interstitial H near the interface of HfO2 on Ge(001), 0.2 Å into the amorphous HfO2 from interface 1, the upper (001) face of Ge against HfO2, bonded to 1 O at charge +1, bonded to 1 O at charge -1 / TASK (remark: one site in one model; shallow levels aren't counted; includes a wider rearrangement of the stack; the H stays a proton, with its electrons on the stack's own atoms) / stable charge with the Fermi level at the VBM of Ge 1 e / stable charge with the Fermi level at the CBM of Ge -1 e
(001) facet of monoclinic HfO₂ hydroxylated to 7.6 bridging OH sites per nm², band of the Hf-Cl stretch of Cl bonded to Hf (the higher in wavenumber of 2 such; one mode per cell) at the reacting site before the step O-H* + O-HfCl3* → (O)2HfCl2* + HCl (earlier: HfCl4 binds at O-H and loses Cl as HCl; one surface proton had also moved), 1.1 nm² cell / r2SCAN+rVV10 (remark: not checked against measurements) / infrared intensity (per cell, field normal to the surface) 31 km/mol
[Ir(C₆H₅N₃)(H₂O)₅]³⁺ dissolved in water, octahedral, singlet, ligand bound by 1 ring N, protonated at ring N; ligand, in any protonation state: benzotriazole / B3LYP-D4/C-PCM with no outer waters / O-H bond length of the most positive H 0.976 Å / zero-point energy 632.2 kJ/mol / coordination number of Ir 6
Co (space group P6₃/mmc), in shear on (10-10) along [0001], other stresses relaxed / RPBE / true shear stress (at 9.6% shear strain) 5.68 GPa / true shear stress (at 10.5% shear strain) 5.30 GPa
polar Pca2₁ phase of HfO₂ with 3.12 cat.% Mg and 3.12 cat.% W, stress-free, one quasi-random Hf30MgWO64 cell / r2SCAN / mean static permittivity (at fixed strain) 22.5 / static permittivity along the long axis a (at fixed strain) 19.8 / static permittivity along b (at fixed strain) 24.3 / static permittivity along the polar axis c (at fixed strain) 23.4
near-interface Si dangling bond with three O back-bonds at SiO₂/Si-strained Si₀.₇₅Ge₀.₂₅(001), 3.6 Å into the amorphous SiO2 from interface 2, total charge 0, reaction: Si• + NH3 → Si-NH2 + H / HISS (remark: one path at one site in one model; the bonds that change differ from those named; more than one step, with one saddle converged; not checked against measurements) / energy of the transition state relative to the neutral dangling bond alone and NH3 in the gas 0.18 eV
bare (111)-oriented iridium surface, O atom (bonded to C and Ti, and to Ir of the surface; one of 3 alike) of intact adsorbed Ti(OMe)4, coverage 0.98 per nm² / RPBE ΔSCF on r2SCAN+rVV10 geometries (remark: not checked against measurements) / core-level O 1s binding-energy shift (relative to O bonded to C and Ti in gaseous Ti(OMe)4, after adding the adsorbate-free surface's work function) -0.50 eV
isolated slab with 6 metal-atom layers built from bulk ferroelectric Pca21 ZrO₂ in the (001) orientation, polar axis c, with 1 H2O taken up on each face per 27 Å² cell, faces named by its polarization as cut / HSE06 on r2SCAN+rVV10 geometries (remark: not checked against measurements; the film left that phase as it relaxed, and what it became depends on the search) / excess energy per surface area (mean of both faces, relative to the crystal and free H2O at 0 K) 0.385 J/m²
the second transition state in the aqueous cleavage of the Si-O bond of SiF3-OSi(OH)3 (a cluster model of SiO2) by F⁻, 2 further explicit waters, etchant at 1 mol/L, associative path; at this point: Si-O forms / B3LYP-D4/C-PCM / Si-O distance (bond to the leaving group) 1.665 Å / magnitude of the imaginary frequency 71 cm-1 / Si-O distance (forming bond) 2.847 Å / angle between the forming bond and the bond to the leaving group 79 degrees
HfZrO4 (space group P21), interstitial Pd, an ordered alloy / HSE06 (remark: a lower state may be missing; less sure for a partly filled d or f shell; the host's gap may be too narrow; the guest may have taken a host atom's site; this method missed its lab check) / transition level above valence band (0/-2) 4.48 eV / transition level below conduction band (0/-2) 1.25 eV
free-standing 1T-SnSe₂ ML with CH in place of one Se atom / rev-vdW-DF2 (remark: one charge is never the lowest in HSE06 (negative U); such values missed their lab check) / transition level above valence band (+1/0) 0.50 eV / transition level below conduction band (+1/0) 0.21 eV / transition level relative to the vacuum level (+1/0) -5.67 eV / transition level above valence band (0/-1) 0.35 eV / transition level below conduction band (0/-1) 0.37 eV / transition level relative to the vacuum level (0/-1) -5.83 eV
TiO₂ in the rutile structure with 4 V in place of Ti and 1 vacant Ti site for every 16 formula units, lowest arrangement found, stress-free, space group C2, the ideal rutile cell's axes a ≤ b / PBEsol on r2SCAN+rVV10 geometries (remark: this method missed its lab check) / optical permittivity along a 7.47 / optical permittivity along b 7.47 / optical permittivity along c 8.15
CW (space group P6̄m2), Br interstitial migration, at rest Br takes a site of C and pushes that atom out, in the slowest direction, along [001] / PBEsol + harmonic transition-state theory on rescaled r2SCAN geometries and vibrations (remark: not checked against measurements; the small cell strains the interstitial, raising its energy; the small cell strains the saddle, raising its energy; one saddle of the network is mostly a move of host atoms, with an assumed prefactor; a lower path may have been missed; most of the impurity would be trapped at vacancies, so a measured diffusivity would be lower) / log10 of the diffusivity in m²/s (100 °C) -92.8 / log10 of the diffusivity in m²/s (400 °C) -54.6 / log10 of the diffusivity in m²/s (800 °C) -36.9 / activation energy of diffusion (Arrhenius slope at 400 °C) 6.34 eV / log10 of the diffusion prefactor D0 in m²/s (400 °C) -7.2
amorphous multicomponent oxide with In, Ga and Zn cations in a mole ratio of 1:1:2, O atom (neighbours Ga at 1.86 Å (which has 4 O), Zn at 1.92 Å (4 O), In at 2.16 Å (6 O); 2.36 Å from the defect) at interstitial H (charge -1; as H on metal; nearest metals Zn at 1.6 Å, Ga at 1.8 Å, Zn at 2.9 Å, Ga at 3.0 Å and Ga at 3.3 Å) / r2SCAN (remark: such values missed their lab check; a learned potential made the glass; usually not the lowest form at this charge; includes a lasting rearrangement of the glass) / quadrupole coupling C_Q of ¹⁷O 5.11 MHz / field-gradient asymmetry η 0.52
PtAl2 (space group Fm-3m), Ca migration by the vacancy mechanism, on Al's site, paired with a vacancy of Al / optB86b-vdW on r2SCAN geometries (remark: not checked against measurements; activation energies built on it missed their lab check) / migration barrier (in all three dimensions) 1.07 eV / top of the highest hop in which the guest moves (above the lowest guest-vacancy pair) 1.07 eV
α-Ga2O3 (space group R-3c), Er on Ga's site, with the pure elements as reservoirs / rev-vdW-DF2 with HSE06 band edges (remark: the guest's 4f shell is frozen; not checked against measurements) / formation energy with Fermi level in mid gap -2.81 eV / most stable charge with Fermi level in mid gap 0.00 e
IrO₂ (space group P4₂/mnm), Ca substituting for Ir / PBEsol on r2SCAN geometries (remark: not checked against measurements) / solution energy (against bulk Ca and bulk Ir) -3.35 eV
Al,Cl-codoped monoclinic ZrO₂ (P21/c) with Al on 3.12% of cation sites and Cl on 1.56% of anion sites, stress-free, one quasi-random Zr31AlO63Cl cell / r2SCAN+rVV10 (remark: not checked against measurements) / shortest edge of the pseudocubic cell 5.141 Å / middle edge of the pseudocubic cell 5.215 Å / longest edge of the pseudocubic cell 5.328 Å
anatase TiO₂:Sb,N (1 Sb replacing Ti, 1 N replacing O, 16-formula-unit cell), lowest arrangement found, stress-free, space group Pm, the ideal anatase cell's axes a ≤ b, single domain at 0 K and fixed strain / r2SCAN+rVV10 with PBEsol's Born charges and ε∞ (remark: this method missed its lab check) / permittivity between fields of ±1 MV/cm (along b) 53.0 / polarization induced by 1 MV/cm (along b, in the stiffer sense) 4.60 μC/cm² / energy density stored at 1 MV/cm (along b, in the stiffer sense) 2.29 J/cm³ / polarization induced by 1 MV/cm (along b, in the softer sense) 4.61 μC/cm² / energy density stored at 1 MV/cm (along b, in the softer sense) 2.30 J/cm³
amorphous In-Ga-Zn oxide (In:Ga:Zn = 2:3:1), O atom (bonded to 1 In and 2 Ga; 3.47 Å from the defect) at an O vacancy (charge +2; the missing O was bonded to 1 In and 2 Ga; nearest metals Ga at 1.9 Å, Ga at 2.3 Å, In at 2.5 Å, In at 3.0 Å and Ga at 3.2 Å) / r2SCAN (remark: such values missed their lab check; a learned potential made the glass) / quadrupole coupling C_Q of ¹⁷O 4.03 MHz / field-gradient asymmetry η 0.72
amorphous multicomponent oxide with In, Ga and Zn cations in a mole ratio of 3:1:2, H atom (of a hydroxyl; nearest O at 1.005 and 1.62 Å; its O has In at 2.08 Å (which has 6 O), In at 2.13 Å (6 O), Zn at 2.15 Å (5 O)) at interstitial H (charge +1; as a hydroxyl; nearest metals In at 2.5 Å, Ga at 2.5 Å, In at 2.6 Å, In at 2.7 Å and Zn at 2.8 Å) / HSE06 on r2SCAN geometries (remark: such values missed their lab check, which had only other elements; a learned potential made the glass) / quadrupole coupling C_Q of ²H 0.180 MHz / field-gradient asymmetry η 0.03
amorphous indium gallium oxide with an atomic In:Ga ratio of 2:1, O atom (bonded to 3 In and 1 Ga at 1.85 to 2.36 Å) (the higher in coupling of 2 such), defect-free, quenched sample 3 / HSE06 on r2SCAN geometries (remark: such values missed their lab check; a learned potential made the glass; the sign means little, as η is near 1) / quadrupole coupling C_Q of ¹⁷O 1.78 MHz
Fe_4 adsorbed on a 2D h-BN monolayer, lowest flat-lying form / r2SCAN+rVV10 (remark: the flat form isn't level) / shortest Fe-Fe distance within the cluster 2.25 Å / shortest distance to a surface N atom 2.12 Å / net Bader charge on the cluster 0.54 e / net Hirshfeld spin moment on the cluster 12.3 μB / adhesion energy against the free cluster frozen in this shape (positive if bound) 0.95 eV
MoO₂Cl₂ adsorbed on Cl-terminated Ge(111), with one Cl on each top Ge atom, coverage 0.80 per nm², intact / RPBE-D3//r2SCAN+rVV10 (remark: not checked against measurements) / adsorption energy (negative if bound) -0.31 eV
amorphous gallium zinc oxide with an atomic Ga:Zn ratio of 1:2, Zn atom (neighbours O at 1.97, 2.02, 2.03 and 2.10 Å; nearest metal Ga at 2.86 Å; 3.79 Å from the defect) at an O vacancy (charge +2; the missing O was bonded to 1 Ga and 3 Zn; nearest metals Ga at 2.1 Å, Zn at 2.4 Å, Zn at 2.4 Å, Zn at 2.6 Å and Zn at 3.3 Å) / r2SCAN ΔSCF (remark: not checked against measurements; a learned potential made the glass; includes a lasting rearrangement of the glass; without the cell's charged background, about 0.2 eV higher per unit of positive charge) / core-level Zn 2p binding-energy shift (relative to its element's mean in the defect-free film) 0.31 eV
hydrogen–nitrogen-vacancy complex in the vicinity of the Si(001)–Si₂N₂O interface, 0.2 Å into the Si from interface 1 / r2SCAN (remark: one site in one model; the defect moves or rebonds away from this site; includes a wider rearrangement of the stack; not checked against measurements) / binding energy (positive if bound) relative to interstitial H 4.5 Å into the amorphous Si2N2O (Fermi level at the VBM of Si) -0.47 eV / binding energy (positive if bound) relative to interstitial H 4.5 Å into the amorphous Si2N2O (Fermi level at mid-gap of Si) 0.25 eV / binding energy (positive if bound) relative to interstitial H 4.5 Å into the amorphous Si2N2O (Fermi level at the CBM of Si) 0.41 eV
gas-phase insertion SiH(N(CH3)2)3 + GeH2 → CH3N(CH3)Si(GeH3)(N(CH3)2)N(CH3)CH3 / ωB97M-V//ωB97X-D3(BJ) / Eckart tunneling factor at the highest transition state (100 °C) 1 / Eckart tunneling factor at the highest transition state (200 °C) 1 / Eckart tunneling factor at the highest transition state (300 °C) 1 / Eckart tunneling factor at the highest transition state (400 °C) 1
EtSH adsorbed on GaN(10-10), with one OH on each top Ga and one H on each top N, coverage 1.01 per nm², intact / HSE06-D3//r2SCAN+rVV10 (remark: not checked against measurements) / adsorption energy (negative if bound) -0.55 eV
Al3Ir (space group P63/mmc), free-standing 0.98 nm diameter [0001] nanowire, 38 atoms per repeat, as Al28Ir10 / PBEsol on rescaled r2SCAN geometries (remark: this method missed its lab check on elements' work functions; partly reconstructed from the ideal cut; run without spin, though it may be magnetic) / work function 4.41 eV
clean β-Si₃N₄(101̄0) slab, surface N atom (bonded to 2 Si, and to Si of the adsorbate; level with the adsorbate-free surface's top heavy atom; one of 2 alike) beside reacted SiCl4 (split into Cl2Si (on N) and 2 × Cl (on Si)), coverage 0.76 per nm² / r2SCAN on r2SCAN+rVV10 geometries (remark: other products may be lower) / Bader charge of N (ground state) -2.28 e / Bader charge of N (with the core hole, counting its charge) -1.71 e / range of the initial-state N 1s shifts over the like atoms (highest less lowest) 0.06 eV
Mo(CH₂CHCHCH₂)₃* dissociation into Mo(CH₂CHCHCH₂)₂* and CH₂CHCHCH₂* on O-precovered Mo(110) (11.4 O/nm²), 1.75 nm² cell / rev-vdW-DF2 (remark: this method missed its lab check on clean surfaces' barriers; the layer has a lower arrangement that the search missed; the barrier may be far too high, as the path may not begin at the reactant's lowest pose; the layer rearranges into a higher form than its reference, and a lower one may exist; any barrier to entering the layer is left out; only an estimate, as no saddle converged) / energy of the transition state relative to the gas-phase reactant 0.08 eV
single boron adatom on the bare NiSi(010) surface indexed in the Pnma setting with b as the smallest lattice parameter / RPBE (remark: not checked against measurements; it lies within the top layers, so is no ordinary adatom; probably depends on the cell's size; the thin slab distorts; the surface is metastable, as it has a lower form) / adsorption energy from the free atom (negative if bound) -5.558 eV